Computed values

Formula & Symmetry & Case & Functional & Remark & Surface energy σ [J/m^2] & experimental value \\
\hline
Co(331) slab & Fm-3m, #225 & unreconstructed (111) vicinal & DFT-PBEsol & not checked against measurements & 2.85 & Co (Fm-3m): mean surface energy 2.282 J/m² (high temperature, near melting point) \\